First-principles data

| formula | space group | functional | result |
|---|---|---|---|
| Ba4TiP4 | P-43n | r2SCAN meta-GGA | ε_inf 7.72; lowest zone-center optical phonon frequency 39 cm-1; highest Γ-point phonon frequency including LO–TO splitting 390 cm-1 |
| Br2 Ca1 | C2/c | r2SCAN meta-GGA | ε_inf 2.95 |
| CsHg4Cl5 | Cm | r2SCAN meta-GGA | ε_inf 3.88 |
| ScC2O4Br3 | C2/m | r2SCAN meta-GGA | ε_inf 2.90 |
| layered LiVO₂ | - | PBE+U | ε_inf 5.23; lowest zone-center optical phonon frequency 205 cm-1; highest Γ-point phonon frequency including LO–TO splitting 656 cm-1 |
| N1 O3 Tl1 | Pnma | r2SCAN meta-GGA | ε_inf 3.41 |